Simulation summary

compound & space group & theory & bulk modulus B0 [GPa] \\
\hline
Pd3PtB2 & Pm & r2SCAN & 195 \\